amorphous phase of InGaZnO4 (270 K/ps quench), O atom (neighbours Ga at 1.94 Å (which has 4 O), Zn at 2.03 Å (5 O), Ga at 2.04 Å (5 O), Zn at 2.07 Å (4 O); 2.33 Å from the defect) at interstitial H (charge 0; as H on metal; nearest metals Zn at 1.7 Å, In at 2.1 Å, Ga at 2.7 Å, Zn at 2.8 Å and Ga at 3.0 Å) by HSE06 on r2SCAN geometries (remark: a learned potential made the glass; the structure isn't a minimum in HSE06; this form is never the stable one in HSE06) => s-orbital spin population in the atom's PAW sphere 0.004 electrons, on-site p spin magnetisation within the PAW radius 0.116 electrons